Relaxed structures from a DFT study of Si2Cl6 adsorbed on Ni-terminated δ-Ni2Si(100) (axes b < a < c) precovered with 1.9 PF3 per nm²

They can include metastable forms and reference structures, such as a clean host or a free molecule. Learned potentials proposed many of the starting structures, and made any amorphous part.

A slab (Cl6F6Ni48P2Si26), relaxed in rev-vdW-DF2 with the first 32 atoms held:
88
Lattice="10.2355 0 0 -0.551 10.2207 0 0 0 27.5" pbc="T T F"
Ni 0.311 1.679 6
Ni 7.85 4.234 6
Ni 5.154 6.789 6
Ni 2.457 9.344 6
Ni 4.737 0.949 6.646
Ni 2.041 3.504 6.646
Ni 9.58 6.059 6.646
Ni 6.883 8.614 6.646
Si 9.008 0.055 6.872
Si 6.311 2.61 6.872
Si 3.615 5.165 6.872
Si 0.918 7.72 6.872
Si 2.542 1.332 7.232
Si -0.155 3.887 7.232
Si 7.384 6.443 7.232
Si 4.687 8.998 7.232
Ni 8.507 2.226 7.459
Ni 5.81 4.782 7.459
Ni 3.114 7.337 7.459
Ni 0.417 9.892 7.459
Ni 6.777 0.401 8.104
Ni 4.081 2.956 8.104
Ni 1.384 5.511 8.104
Ni 8.923 8.067 8.104
Ni 0.762 2.154 8.508
Ni 8.3 4.709 8.508
Ni 5.604 7.264 8.508
Ni 2.907 9.819 8.508
Ni 9.268 0.329 9.154
Ni 6.571 2.884 9.154
Ni 3.874 5.439 9.154
Ni 1.178 7.994 9.154
Si 4.996 1.226 9.305
Si 2.298 3.775 9.295
Si 9.835 6.333 9.308
Si 7.147 8.887 9.314
Si 8.727 2.465 9.795
Si 6.03 5.019 9.792
Si 3.349 7.581 9.759
Si 0.644 10.124 9.792
Ni 2.774 1.575 9.894
Ni 0.085 4.147 9.895
Ni 7.61 6.684 9.914
Ni 4.928 9.249 9.887
Ni 7.171 0.835 10.574
Ni 4.489 3.389 10.572
Ni 1.846 5.983 10.607
Ni 9.33 8.494 10.562
Ni 0.332 1.707 11.052
Ni 7.88 4.273 11.052
Ni 5.144 6.833 11.06
Ni 2.499 9.321 11.067
Ni 4.703 0.937 11.522
Ni 2.007 3.474 11.508
Ni 9.559 6.044 11.529
Ni 6.879 8.587 11.535
Si 3.543 5.102 12.121
Si 0.882 7.643 12.117
Si 2.518 1.312 12.201
Ni 8.465 2.199 12.245
Si 6.228 2.546 12.209
Si -0.19 3.86 12.195
Ni 5.79 4.775 12.24
Si 7.388 6.444 12.245
Si 4.683 8.993 12.166
Ni 0.404 9.865 12.23
Si 8.392 10.211 12.177
Ni 3.117 7.323 12.484
Ni 4.02 2.937 12.934
Ni 1.327 5.443 12.935
Ni 6.727 0.363 12.958
Ni 8.941 8.05 12.971
P 6.46 0.181 14.994
Cl 3.519 7.582 14.96
P 9.316 8.353 14.982
Cl 3.73 2.765 15.2
Cl 1.147 5.205 15.23
F 0.59 8.302 15.492
F 4.984 0.186 15.585
Cl 6.271 4.985 15.574
F 6.362 9.075 15.742
F 8.986 9.751 15.656
F 7.069 1.23 16.017
Si 2.83 6.047 16.15
F 8.719 7.417 16.119
Si 4.475 4.373 16.31
Cl 2.3 6.754 17.987
Cl 4.666 3.73 18.238

A slab (Cl6F6Ni48P2Si26), relaxed in rev-vdW-DF2 with the first 32 atoms held:
88
Lattice="10.2355 0 0 -0.551 10.2207 0 0 0 27.5" pbc="T T F"
Ni 0.311 1.679 6
Ni 7.85 4.234 6
Ni 5.154 6.789 6
Ni 2.457 9.344 6
Ni 4.737 0.949 6.646
Ni 2.041 3.504 6.646
Ni 9.58 6.059 6.646
Ni 6.883 8.614 6.646
Si 9.008 0.055 6.872
Si 6.311 2.61 6.872
Si 3.615 5.165 6.872
Si 0.918 7.72 6.872
Si 2.542 1.332 7.232
Si -0.155 3.887 7.232
Si 7.384 6.443 7.232
Si 4.687 8.998 7.232
Ni 8.507 2.226 7.459
Ni 5.81 4.782 7.459
Ni 3.114 7.337 7.459
Ni 0.417 9.892 7.459
Ni 6.777 0.401 8.104
Ni 4.081 2.956 8.104
Ni 1.384 5.511 8.104
Ni 8.923 8.067 8.104
Ni 0.762 2.154 8.508
Ni 8.3 4.709 8.508
Ni 5.604 7.264 8.508
Ni 2.907 9.819 8.508
Ni 9.268 0.329 9.154
Ni 6.571 2.884 9.154
Ni 3.874 5.439 9.154
Ni 1.178 7.994 9.154
Si 4.995 1.227 9.315
Si 2.299 3.775 9.317
Si 9.837 6.329 9.303
Si 7.144 8.887 9.306
Si 8.725 2.455 9.798
Si 6.033 5.012 9.791
Si 3.341 7.576 9.781
Si 0.637 10.132 9.786
Ni 2.771 1.577 9.916
Ni 0.078 4.131 9.901
Ni 7.62 6.687 9.892
Ni 4.925 9.25 9.893
Ni 7.187 0.82 10.583
Ni 4.482 3.387 10.571
Ni 1.791 5.947 10.563
Ni 9.335 8.501 10.572
Ni 5.2 6.828 11.048
Ni 2.498 9.396 11.047
Ni 0.342 1.726 11.054
Ni 7.885 4.26 11.053
Ni 4.723 0.949 11.535
Ni 2.019 3.488 11.543
Ni 9.556 6.03 11.525
Ni 6.881 8.59 11.525
Si 0.861 7.665 12.119
Si 2.538 1.337 12.243
Si 6.25 2.537 12.23
Si -0.17 3.875 12.217
Ni 5.792 4.76 12.231
Si 3.549 5.109 12.153
Si 7.382 6.429 12.202
Ni 3.099 7.324 12.222
Si 4.674 8.983 12.18
Ni 0.404 9.885 12.229
Si 8.394 10.197 12.23
Ni 8.481 2.191 12.256
Ni 1.344 5.501 12.932
Ni 8.92 8.017 12.948
Ni 6.732 0.332 12.97
Ni 4.054 2.955 12.976
P 4.158 3.122 15.033
P 5.869 10.066 14.956
Cl 1.535 5.813 15.198
Cl 9.13 8.163 15.25
F 6.032 8.542 15.379
Cl 6.916 5.595 15.52
F 4.975 0.024 15.585
Cl 9.767 3.131 15.738
F 4.096 4.563 15.698
F 5.463 2.663 15.81
F 3.087 2.435 15.981
F 7.267 0.459 16.146
Si 0.072 4.968 16.432
Si 8.518 6.496 16.38
Cl 8.066 7.193 18.244
Cl 0.878 4.826 18.302

A slab (Cl6F6Ni48P2Si26), relaxed in rev-vdW-DF2 with the first 32 atoms held:
88
Lattice="10.2355 0 0 -0.551 10.2207 0 0 0 27.5" pbc="T T F"
Ni 0.311 1.679 6
Ni 7.85 4.234 6
Ni 5.154 6.789 6
Ni 2.457 9.344 6
Ni 4.737 0.949 6.646
Ni 2.041 3.504 6.646
Ni 9.58 6.059 6.646
Ni 6.883 8.614 6.646
Si 9.008 0.055 6.872
Si 6.311 2.61 6.872
Si 3.615 5.165 6.872
Si 0.918 7.72 6.872
Si 2.542 1.332 7.232
Si -0.155 3.887 7.232
Si 7.384 6.443 7.232
Si 4.687 8.998 7.232
Ni 8.507 2.226 7.459
Ni 5.81 4.782 7.459
Ni 3.114 7.337 7.459
Ni 0.417 9.892 7.459
Ni 6.777 0.401 8.104
Ni 4.081 2.956 8.104
Ni 1.384 5.511 8.104
Ni 8.923 8.067 8.104
Ni 0.762 2.154 8.508
Ni 8.3 4.709 8.508
Ni 5.604 7.264 8.508
Ni 2.907 9.819 8.508
Ni 9.268 0.329 9.154
Ni 6.571 2.884 9.154
Ni 3.874 5.439 9.154
Ni 1.178 7.994 9.154
Si 4.998 1.225 9.314
Si 2.299 3.775 9.288
Si 9.835 6.334 9.31
Si 7.146 8.887 9.32
Si 8.722 2.462 9.796
Si 6.03 5.016 9.79
Si 3.342 7.571 9.787
Si 0.642 10.126 9.788
Ni 2.779 1.578 9.887
Ni 0.077 4.139 9.885
Ni 7.613 6.686 9.914
Ni 4.926 9.247 9.897
Ni 7.17 0.838 10.579
Ni 4.489 3.395 10.582
Ni 1.81 5.943 10.578
Ni 9.337 8.492 10.566
Ni 2.503 9.37 11.05
Ni 0.328 1.704 11.054
Ni 7.876 4.278 11.052
Ni 5.197 6.836 11.052
Ni 4.716 0.943 11.538
Ni 2.003 3.471 11.499
Ni 9.559 6.042 11.535
Ni 6.889 8.6 11.546
Si 3.545 5.094 12.141
Si 0.878 7.64 12.13
Si 2.518 1.309 12.183
Ni 8.463 2.209 12.247
Si 6.221 2.551 12.243
Si -0.188 3.862 12.178
Si 7.395 6.453 12.245
Si 4.696 9 12.193
Ni 0.407 9.864 12.234
Si 8.399 10.219 12.178
Ni 5.791 4.777 12.255
Ni 3.114 7.317 12.28
Ni 3.998 2.934 12.946
Ni 1.345 5.444 12.929
Ni 6.745 0.374 12.974
Ni 8.949 8.056 12.982
P 6.613 0.325 15.032
P 9.395 8.346 14.987
Cl 3.506 2.73 15.211
Cl 1.065 5.072 15.205
Cl 3.717 7.701 15.262
Cl 6.177 5.389 15.52
F 0.667 8.179 15.46
F 9.182 9.775 15.643
F 5.193 0.467 15.731
F 6.509 9.254 15.842
F 7.364 1.404 15.916
F 8.753 7.475 16.149
Si 2.781 4.414 16.197
Si 4.429 6.095 16.302
Cl 2.189 3.801 18.052
Cl 4.71 6.617 18.257

A slab (Cl6F6Ni48P2Si26), relaxed in rev-vdW-DF2 with the first 32 atoms held:
88
Lattice="10.2355 0 0 -0.551 10.2207 0 0 0 27.5" pbc="T T F"
Ni 0.311 1.679 6
Ni 7.85 4.234 6
Ni 5.154 6.789 6
Ni 2.457 9.344 6
Ni 4.737 0.949 6.646
Ni 2.041 3.504 6.646
Ni 9.58 6.059 6.646
Ni 6.883 8.614 6.646
Si 9.008 0.055 6.872
Si 6.311 2.61 6.872
Si 3.615 5.165 6.872
Si 0.918 7.72 6.872
Si 2.542 1.332 7.232
Si -0.155 3.887 7.232
Si 7.384 6.443 7.232
Si 4.687 8.998 7.232
Ni 8.507 2.226 7.459
Ni 5.81 4.782 7.459
Ni 3.114 7.337 7.459
Ni 0.417 9.892 7.459
Ni 6.777 0.401 8.104
Ni 4.081 2.956 8.104
Ni 1.384 5.511 8.104
Ni 8.923 8.067 8.104
Ni 0.762 2.154 8.508
Ni 8.3 4.709 8.508
Ni 5.604 7.264 8.508
Ni 2.907 9.819 8.508
Ni 9.268 0.329 9.154
Ni 6.571 2.884 9.154
Ni 3.874 5.439 9.154
Ni 1.178 7.994 9.154
Si 4.993 1.225 9.319
Si 2.297 3.775 9.335
Si 9.842 6.327 9.313
Si 7.143 8.89 9.321
Si 8.727 2.457 9.796
Si 6.036 5.021 9.786
Si 3.34 7.575 9.786
Si 0.635 10.123 9.796
Ni 2.773 1.578 9.913
Ni 0.078 4.128 9.918
Ni 7.618 6.689 9.908
Ni 4.919 9.244 9.911
Ni 4.489 3.412 10.538
Ni 1.817 5.944 10.541
Ni 7.176 0.832 10.575
Ni 9.331 8.485 10.576
Ni 0.345 1.712 11.042
Ni 7.883 4.265 11.053
Ni 5.193 6.832 11.053
Ni 2.487 9.381 11.052
Ni 4.715 0.926 11.539
Ni 9.56 6.027 11.528
Ni 6.868 8.601 11.543
Ni 2.014 3.476 11.566
Si 2.523 1.309 12.234
Ni 8.487 2.194 12.235
Si 6.245 2.548 12.186
Si -0.175 3.865 12.248
Ni 5.782 4.76 12.235
Si 7.369 6.427 12.216
Ni 3.095 7.311 12.232
Si 0.854 7.649 12.18
Si 4.679 8.991 12.23
Ni 0.385 9.866 12.241
Si 8.384 10.194 12.248
Si 3.544 5.086 12.253
Ni 4.043 2.909 12.884
Ni 1.342 5.472 12.885
Ni 6.737 0.384 12.97
Ni 8.899 8.006 12.965
P 6.667 0.529 15.036
P 8.922 7.667 15.006
F 9.461 6.27 15.517
Cl 2.819 7.174 15.488
Cl 2.636 0.66 15.725
F 6.028 1.822 15.684
F 7.572 7.684 15.828
F 8.007 0.514 15.876
F 5.322 9.675 15.886
F -0.461 8.584 15.974
Si 2.775 7.768 17.466
Si 2.256 10.078 17.613
Cl 4.606 7.396 18.299
Cl 1.353 6.668 18.443
Cl 1.044 0.123 18.613
Cl 4.293 0.836 18.625

A slab (F6Ni48P2Si24), relaxed in rev-vdW-DF2 with the first 32 atoms held:
80
Lattice="10.2355 0 0 -0.551 10.2207 0 0 0 27.5" pbc="T T F"
Ni 0.311 1.679 6
Ni 7.85 4.234 6
Ni 5.154 6.789 6
Ni 2.457 9.344 6
Ni 4.737 0.949 6.646
Ni 2.041 3.504 6.646
Ni 9.58 6.059 6.646
Ni 6.883 8.614 6.646
Si 9.008 0.055 6.872
Si 6.311 2.61 6.872
Si 3.615 5.165 6.872
Si 0.918 7.72 6.872
Si 2.542 1.332 7.232
Si -0.155 3.887 7.232
Si 7.384 6.443 7.232
Si 4.687 8.998 7.232
Ni 8.507 2.226 7.459
Ni 5.81 4.782 7.459
Ni 3.114 7.337 7.459
Ni 0.417 9.892 7.459
Ni 6.777 0.401 8.104
Ni 4.081 2.956 8.104
Ni 1.384 5.511 8.104
Ni 8.923 8.067 8.104
Ni 0.762 2.154 8.508
Ni 8.3 4.709 8.508
Ni 5.604 7.264 8.508
Ni 2.907 9.819 8.508
Ni 9.268 0.329 9.154
Ni 6.571 2.884 9.154
Ni 3.874 5.439 9.154
Ni 1.178 7.994 9.154
Si 4.992 1.226 9.317
Si 2.298 3.775 9.338
Si 9.842 6.328 9.318
Si 7.144 8.89 9.322
Si 8.727 2.457 9.796
Si 6.035 5.021 9.787
Si 3.341 7.574 9.786
Si 0.635 10.124 9.796
Ni 2.772 1.578 9.918
Ni 0.078 4.13 9.919
Ni 7.618 6.688 9.909
Ni 4.92 9.244 9.911
Ni 4.489 3.411 10.538
Ni 1.817 5.943 10.537
Ni 7.173 0.833 10.575
Ni 9.332 8.487 10.575
Ni 0.348 1.716 11.04
Ni 7.884 4.267 11.051
Ni 5.194 6.832 11.052
Ni 2.488 9.382 11.051
Ni 4.712 0.928 11.534
Ni 9.558 6.032 11.536
Ni 6.869 8.6 11.544
Ni 2.016 3.479 11.569
Si 2.523 1.311 12.245
Ni 8.487 2.195 12.23
Si 6.245 2.547 12.196
Si -0.175 3.868 12.247
Ni 5.782 4.76 12.232
Si 7.372 6.431 12.224
Ni 3.094 7.309 12.23
Si 0.859 7.652 12.182
Si 4.677 8.987 12.227
Ni 0.387 9.87 12.235
Si 8.383 10.196 12.247
Si 3.543 5.09 12.279
Ni 4.045 2.912 12.884
Ni 1.34 5.476 12.883
Ni 6.732 0.379 12.966
Ni 8.904 8.017 12.967
P 6.516 0.488 15.024
P 9.027 7.831 15.03
F 5.174 1.1 15.596
F 0.049 7.088 15.639
F 7.915 7.041 15.824
F 7.525 1.344 15.883
F 9.078 9.121 15.94
F 5.99 9.393 15.897
